With MACE-MPA-0 (machine-learned potential), we obtain for cubic Li3Na5O4 in P-43m, no. 215 a highest Gamma-point phonon wavenumber of the calculated cell of 413.8 cm^-1. Calculations on a slab cut parallel to the (0001) plane of Sb (antimony) (roughly 7 Å in thickness, outermost Sb sites occupied by Sn) with PBEsol yield a work function of 4.36 eV. With PET-OMat-S+D3(BJ) (machine-learned potential), we obtain for an atomically thin sheet of 1T-SSeSn (N = 4 layers) a cleaving energy of 0.36 J/m2. Calculations on tetragonal PbPd2Y2 (100) in P4/mbm, no. 127 (11.6 Å slab) with optB88-vdW yield a work function of 3.40 eV. With CHGNet 0.3.0 (machine-learned potential), we obtain for tetragonal AlGaN3Sc (110) in I4mm, no. 107 (8.6 Å slab) a specific surface energy of 0.33 J/m2. Calculations on monoclinic Ge2Si2TiZr in C2, no. 5 with PET-OMAD-S (machine-learned potential) yield a heat of formation of -0.58 eV atom⁻¹. With PET-OMat-S (machine-learned potential), we obtain for a Se dopant on a P site (next to 6 Nb) in monoclinic As3Nb5P3Ta in C2, no. 5 (1-in-9 replacement) a substitution energy E_sub of 0.57 eV. Calculations on orthorhombic C5Si6Sn in Pmm2, no. 25 with GFN1-xTB (tight binding) yield a mean atomic volume of 12.9 Å³ per atom. Calculations on an O dopant on a F site (next to 2 Co and 1 Mn) in orthorhombic CoF4Mn in Cmm2, no. 35 (1-in-16 replacement) with PBE yield an a-axis length of 6.838 Å, a lattice parameter b of 6.714 Å, a cell length c of 3.248 Å, a mean dopant–neighbour distance over the 3 closest atoms of 1.907 Å and a change in average atomic volume of -2.515 %. Calculations on orthorhombic GeMoSi (010) in Cmmm, no. 65 (4.0 Å slab) with PBEsol yield a D(E) averaged from about 0.2 eV below to about 0.2 eV above EF of 1.279 states/eV per atom. With PBE+D3(BJ), we obtain for monoclinic AlTaTe4 in P2/m, no. 10 (remark: doubtful: the k-mesh, or the interpolation on it, may be too coarse) a D(E) averaged from about 0.2 eV below to about 0.2 eV above EF of 0.324 states/eV per atom. With r2SCAN, we obtain for a Ni dopant on a Co site (next to 6 Co, 1 Ge and 6 Si) in rhombohedral Co4GeSi3 in R3, no. 146 (1-in-16 replacement) an a-axis length of 6.256 Å, a cell length c of 7.726 Å, a mean dopant–neighbour distance over the 13 closest atoms of 2.546 Å and a change in average atomic volume of 0.229 %. With LDA, we obtain for trigonal Al4As6GaIn in P3m1, no. 156 a directionally averaged hole effective mass (harmonic mean) of 0.210 m0. Calculations on the (010) surface of Li3AlGa2S3Se3 in Cm (5.5 Å film) with r2SCAN yield an electron affinity of 3.25 eV. Calculations on orthorhombic MoN2Ti2V in Imm2, no. 44 with PET-OMAD-S (machine-learned potential) yield a compression modulus of 198 GPa. Calculations on wurtzite aluminum nitride with PBE yield a computed bandgap of 4.00 eV. When it is measured, the band gap is 6.02 eV (wurtzite, 298 K). Calculations on a neutral Cl vacancy in a sheet of Cl2Cu2P2W (28-atom supercell) with r2SCAN (remark: doubtful) yield an electron affinity of 4.57 eV. Calculations on a neutral Hf vacancy in rhombohedral CHfNZr in R3m, no. 160 (28-atom supercell) with PW91 yield a D(E) averaged from about 0.4 eV below to about 0.4 eV above EF of 0.170 states/eV per atom. Calculations on tetragonal Cs2HgI6Pd in I4/mmm, no. 139 with PET-OMat-S (machine-learned potential) yield a mean atomic volume of 44.8 Å³ per atom. Calculations on LaMn2Ge in R-3m with PET-OMat-S (machine-learned potential) yield a mean atomic volume of 19.4 Å³ per atom. With PBE, we obtain for monoclinic AlBN2 (010) in Cm, no. 8 (5.3 Å slab) a computed bandgap of 1.89 eV. Calculations on an atomically thin sheet of hexagonal BN (boron nitride) in P-6m2, no. 187 (1 monolayer) with revPBE yield an ionization potential (IP) of 5.71 eV. With PBE, we obtain for orthorhombic CdInScSe4 in P222, no. 16 (remark: doubtful) a mean clamped-ion dielectric constant of 6.651 and a static refractive index n(0) averaged over directions of 2.579. Calculations on a Fe dopant on a Mn site in monoclinic Cs2MnTe2 in C2/c, no. 15 (1-in-6 replacement) with r2SCAN+rVV10 yield a total spin moment per cell of 1 Bohr magnetons and a maximum spin magnetic moment on a single atom of 4.349 Bohr magnetons. With PBE, we obtain for an As dopant on a C site in rhombohedral CSSiZn in R3m, no. 160 (1-in-7 replacement) an a-axis length of 3.559 Å, a cell length c of 20.00 Å, a mean distance between the dopant and the closest atom of 2.291 Å and a change in average atomic volume of 10.01 %. Calculations on the neutral In self-interstitial in monoclinic Cu3In2O6Sc in C2/m, no. 12 (36-atom supercell) with LDA yield a computed widest DOS gap near the Fermi level EF of 0.875 eV and a computed gap between the highest occupied and lowest unoccupied levels of 0.000 eV. With PBE, we obtain for tetragonal ScZn2 (001) in I41/amd, no. 141 (11.8 Å slab) a specific surface energy of 0.89 J/m2. Calculations on Sn substituting for Sb (next to 2 Al and 2 Ga) in Ga3AlP2Sb2 in Cm (1 in 8) with PBEsol+D3(BJ) (remark: doubtful: it includes the strain energy of another functional's geometry) yield a substitution energy E_sub of 0.69 eV. Calculations on the (001) facet of tetragonal ZrS (zirconium monosulfide) in P4/nmm, no. 129 (5.4 Å slab) with PBEsol yield a work function of 3.31 eV. Calculations on a sheet of WSTe in R3m (4 layers) with PBE+D3(BJ) yield a cleaving energy of 0.87 J/m2. With PBEsol, we obtain for hexagonal AsCo2I (11-20) in P-6m2, no. 187 (10.8 Å slab) an average nearest-neighbor distance ⟨dNN⟩ of 2.386 Å, a film thickness measured between the outermost atomic centers of 9.778 Å and a shortest nearest-neighbor distance of 2.251 Å. With r2SCAN+D3(BJ), we obtain for a neutral Se vacancy (site 4 of 4) in monoclinic SSeW in Pm, no. 6 (24-atom supercell, referenced to the pure elements) an energy of formation of 2.92 eV.